Q: What does a collision-limit estimate on CCSD(T)//PBE0-D3(BJ) give for the gas-phase reaction VCl3(OSiMe3) → VCl3 + OSiMe3 (remark: not checked against measurements; the program warned about an electronic state)?
A: The log10(k∞,max/s⁻¹) at 200 °C is -25.7, the log10(k∞,max/s⁻¹) at 300 °C is -17.8 and the log10(k∞,max/s⁻¹) at 400 °C is -12.3.

Q: What does a collision-limit estimate on PBE0-D3(BJ) give for the gas-phase reaction Ru(CO)4(PH3) → Ru(CO)3(PH3) + CO (remark: not checked against measurements)?
A: The log10(k∞,max/s⁻¹) at 200 °C is 2.1.

Task: estimate the result of a collision-limit estimate on CCSD(T)//PBE0-D3(BJ) for the gas-phase reaction MgCp(OSiMe3) → MgCp + OSiMe3 (remark: not checked against measurements).
Answer: log10(k∞,max/s⁻¹) at 200 °C -36.6, log10(k∞,max/s⁻¹) at 300 °C -27.0 and log10(k∞,max/s⁻¹) at 400 °C -20.3

Task: estimate the result of a collision-limit estimate on PBE0-D3(BJ) for the gas-phase reaction WCl4(NMe2)2 → WCl3(NMe2)2 + Cl (remark: not checked against measurements).
Answer: log10(k∞,max/s⁻¹) at 400 °C -1.7

Q: What does a collision-limit estimate on ωB97M-V//PBE0-D3(BJ) give for the gas-phase reaction [AlMe2(OMe)]2 → 2 AlMe2(OMe) (remark: not checked against measurements)?
A: The log10(k∞,max/s⁻¹) at 200 °C is -5.9, the log10(k∞,max/s⁻¹) at 300 °C is -1.3 and the log10(k∞,max/s⁻¹) at 400 °C is 1.9.

Task: estimate the result of a collision-limit estimate on r2SCAN-D4//PBE0-D3(BJ) for the gas-phase reaction CuCp(PMe3) → CuCp + PMe3 (remark: not checked against measurements).
Answer: log10(k∞,max/s⁻¹) at 200 °C -10.7, log10(k∞,max/s⁻¹) at 300 °C -5.7 and log10(k∞,max/s⁻¹) at 400 °C -2.3

Task: estimate the result of a collision-limit estimate on r2SCAN-D4//PBE0-D3(BJ) for the gas-phase reaction [InMe2Cl]2 → 2 InMe2Cl (remark: not checked against measurements).
Answer: log10(k∞,max/s⁻¹) at 200 °C 3.7, log10(k∞,max/s⁻¹) at 300 °C 6.4 and log10(k∞,max/s⁻¹) at 400 °C 8.2

Q: What does a collision-limit estimate on PBE0-D3(BJ) give for the gas-phase reaction [GaH2(NMe2)]2 → 2 GaH2(NMe2) (remark: not checked against measurements)?
A: The log10(k∞,max/s⁻¹) at 200 °C is -0.5.

Task: estimate the result of a collision-limit estimate on r2SCAN-D4//PBE0-D3(BJ) for the gas-phase reaction [ZnMeCl]2 → 2 ZnMeCl (remark: not checked against measurements).
Answer: log10(k∞,max/s⁻¹) at 200 °C 8.9, log10(k∞,max/s⁻¹) at 300 °C 10.3 and log10(k∞,max/s⁻¹) at 400 °C 11.3

Task: estimate the result of a collision-limit estimate on CCSD(T)//PBE0-D3(BJ) for the gas-phase reaction VCl3(NH2) → VCl3 + NH2 (remark: not checked against measurements; the program warned about an electronic state).
Answer: log10(k∞,max/s⁻¹) at 200 °C -14.7, log10(k∞,max/s⁻¹) at 300 °C -9.1 and log10(k∞,max/s⁻¹) at 400 °C -5.1

Q: What does a collision-limit estimate on ωB97M-V//PBE0-D3(BJ) give for the gas-phase reaction TaF5(NH3) → TaF5 + NH3 (remark: not checked against measurements)?
A: The log10(k∞,max/s⁻¹) at 200 °C is 2.7, the log10(k∞,max/s⁻¹) at 300 °C is 5.1 and the log10(k∞,max/s⁻¹) at 400 °C is 6.8.

Q: What does a collision-limit estimate on CCSD(T)//PBE0-D3(BJ) give for the gas-phase reaction GaBr3(py) → GaBr3 + pyridine (py: pyridine) (remark: not checked against measurements)?
A: The log10(k∞,max/s⁻¹) at 200 °C is 2.8, the log10(k∞,max/s⁻¹) at 300 °C is 5.5 and the log10(k∞,max/s⁻¹) at 400 °C is 7.4.